Calculated properties

[DFT (r2SCAN)] InB3P4 (No. 121): bulk modulus = 128 GPa